First-principles data

gas-phase protolysis SiH(N(CH3)2)3 + HI → SiI(N(CH3)2)3 + H2 by ωB97X-D3(BJ) → ΔS‡(298 K, 1 bar) relative to separated reactants on the singlet surface -156.2 J/(mol K), zero-point energy correction to the activation enthalpy from separated reactants (singlet pathway) 11.2 kJ mol⁻¹
Hf-O bond breaking by acid hydrolysis (H3O⁺, aqueous) in the Hf(OH)3-OHf(OH)3 cluster model of HfO2, 2 further explicit waters, etchant at 1 mol/L, hydrolysis by ωB97M-V/C-PCM//B3LYP-D4 (remark: this method missed its lab check; the change with temperature is unreliable; the metal has fewer neighbors than in many solids, so may react far more easily than its film; the metal may hold too few waters; ωB97M-V's barriers on metals are below measured ones; forms with a further bridge, which can be much lower, were left out) → decadic logarithm of the Eyring–Polanyi rate per bond in s⁻¹ at 80 °C with etchant at 1 mol dm⁻³ 3.8, decadic logarithm of the Eyring–Polanyi rate per bond in s⁻¹ at 160 °C with etchant at 1 mol dm⁻³ 5.6
bare (101) surface of anatase TiO2, N atom (bonded to 2 C and Si) of intact adsorbed SiH(NMe2)3, coverage 0.86 per nm² by r²SCAN on r²SCAN+rVV10 geometries (remark: at best metastable, as a reacted form is lower) → ground-state Bader charge of N -1.59 e, Bader charge on core-ionised N, counting the hole's positive charge -1.34 e, Bader electrons gained by the adsorbate upon core-hole creation (overestimates the charge transfer) 0.12
P21/c HfO2 with 6.25% of the cations replaced by Al and 3.12% by Mo, stress-free, one quasi-random Hf29Al2MoO64 cell by HSE06 on r²SCAN+rVV10 geometries (remark: not checked against measurements) → energy relative to the polar orthorhombic Pca2_1 phase -64.9 meV per formula unit
low-density amorphous InGaZnO4 (5.53 g/cm³), interstitial H (charge 0; as H on metal; nearest metals Zn at 1.8 Å, In at 2.4 Å, Zn at 2.5 Å, In at 2.9 Å and Ga at 3.2 Å) by DFT-HSE06 (remark: not checked against measurements; a learned potential made the glass) → −U/2 with U = E(q+1) + E(q−1) − 2E(q), positive if this form is never stable, counting only the hydride at -1 1.99 eV
orthorhombic zirconium disilicide [Cmcm, No. 63], vacancy-mediated Au diffusion, on Si's site, paired with a vacancy of Si, axes c < a < b by RPBE on r²SCAN geometries (remark: not checked against measurements; activation energies built on it missed their lab check) → migration barrier Em (∥ [100]) 1.24 eV, upper estimate of the hopping barrier for two-dimensional migration within the (010) plane 1.24 eV, upper bound on the barrier to 3D long-range migration, Em 2.22 eV, energy of the highest solute–vacancy exchange transition state above the lowest-energy solute–vacancy pair 1.19 eV
hydroxylated bixbyite In2O3(111) (3.4 bridging OH nm⁻²), reaction O-InMe2* + O3 → O-InMe(CH2-OOOH)* (oxidant's insertion; following O-H* + InMe3 → O-InMe2* + CH4; the grafted In is bonded to one O and one OH of the surface), 1.78 nm² cell by r²SCAN+rVV10 → C-O internuclear distance across the new bond in the optimized product structure 1.43 Å, H-O internuclear distance across the new bond in the optimized product structure 1.02 Å
first intermediate in the aqueous cleavage of the Zr-O bond of ZrF3-OSi(OH)3 (a cluster model of a silicate of Zr) by H3PO4, 3 further explicit waters, etchant at 1 mol/L, a path on which the metal first binds the new group; at this point: with the bond whole and a new group other than water on the metal by ωB97M-V/SMD//B3LYP-D4 → Wiberg bond index (WBI) for the Zr-O bond to the departing group 0.68, q_IAO(central Zr) 1.85 e, IAO charge on the leaving O -0.98 e
Si(100)-(2×1):Cl with one Cl per dimer Si atom, one impact of a neutral 25 eV Ne atom, incident along the normal, aimed at a point 0.1 Å from the highest Si atom, on a line that passes 0.75 Å from Cl 1.9 Å above the top and 0.10 Å from Si at the top, slab at 0 K by PBEsol on r²SCAN geometries (remark: not checked against measurements; one trajectory, not a mean) → energy of the relaxed post-impact slab and all outgoing species at rest, relative to the initial slab plus the isolated projectile 6.08 eV
amorphous In-Ga-Zn oxide (In:Ga:Zn = 3:2:1), In atom (bonded to 6 O; 3.85 Å from the defect) at an O vacancy holding two H (charge 0; as two H on metals; the missing O was bonded to 1 In, 1 Ga and 1 Zn; nearest metals Ga at 1.8 Å, Zn at 1.9 Å, In at 2.2 Å, Ga at 3.2 Å and Ga at 3.5 Å) by DFT-r2SCAN (remark: not checked against measurements; a learned potential made the glass; with the core hole its sign may differ) → initial-state In 1s binding energy relative to the average for indium in the defect-free film 0.15 eV, initial-state In 1s core-level binding energy shift relative to the same atom in the defect-free structure -0.14 eV
interstitial O near the interface of SiO2 on the polar faces of 4H-SiC, 7.2 Å into the 4H-SiC from interface 1, the Si face, (0001), of 4H-SiC against SiO2, bonded to 1 C + 2 Si at charge +2, bonded to 4 Si at charge -2, Fermi level at the VBM of 4H-SiC, against O2 molecules by DFT-r2SCAN (remark: one site in one model; its depth differs with its charge; not checked against measurements) → formation energy (q = +1) 1.03 eV
wurtzite gallium mononitride, Fe at the Ga position neighboring Li at the Ga position, charge -2, spin 5/2, about Cs symmetry, nucleus: Ga with 4 N at 1.88 to 1.99 Å, 3.14 Å from the atom with the most spin, mean of 2 alike by DD-PBE0 on HSE06 geometries → e²qQ/h for ⁶⁹Ga -18.5 MHz, ∫(ρ↑ − ρ↓) dV over the atom's Voronoi cell 0.019 electrons
one adsorbed Ir atom on an Hf(0001) substrate by transition-state theory on PBEsol (remark: the same calculation in r2SCAN+rVV10 missed its lab check on barriers) → single-path hopping rate in the most favorable direction at 25 °C 300000 s⁻¹, single-path hopping rate in the most favorable direction at 100 °C 7.5e+06 s⁻¹, single-path hopping rate in the most favorable direction at 250 °C 2.9e+08 s⁻¹, single-path hopping rate in the most favorable direction at 400 °C 2.2e+09 s⁻¹
RuF5* dissociating into RuF4* and F* on Ru/Si-terminated RuSi (CsCl type) (110) precovered with 3.1 N(CH3)2 per square nanometre, 0.97 nm² cell by optB88-vdW//rev-vdW-DF2 (remark: the same calculation in rev-vdW-DF2 missed its lab check on clean surfaces' barriers; the saddle has no imaginary mode on a rigid slab; the clean surface's value is doubtful) → transition-state energy relative to that on the clean surface, both referenced to the gas phase -0.77 eV
SiH3CH3* → SiH2CH3* + H* step on RhSi(011) with Si termination, MnP prototype, axes b < a < c, and 10.1 F per nm² preadsorbed, 1.58 nm² cell by harmonic transition-state theory on r²SCAN+rVV10//rev-vdW-DF2 (remark: the same calculation in rev-vdW-DF2 missed its lab check on clean surfaces' barriers; the surface itself rearranges; the layer rearranges into a lower form than its reference; the layer has a lower arrangement that the search missed; counts from the reactant's rearranged layer; may include a further rebuilding of the surface; the barrier may be too low, as DFT didn't follow the whole path) → log10 of the forward rate coefficient in s⁻¹ at 200 °C 12.2, log10 of the forward rate coefficient in s⁻¹ at 300 °C 12.2, log10 of the forward rate coefficient in s⁻¹ at 400 °C 12.2
AsGaIn≡As• centre near the interface of Al2O3 on As-terminated In0.5Ga0.5As(001), 1.4 Å into the In0.5Ga0.5As from interface 2, the lower As-terminated (001) face of In0.5Ga0.5As against Al2O3, total charge 0, reaction: among the atoms of As-H + HCl, a step that breaks As-H, As-H and Ga-As and forms As-As and H-H by RPBE (remark: one path at one site in one model; a more direct path may be much lower; not checked against measurements) → TS energy vs. isolated neutral passivated site + HCl(g) 1.69 eV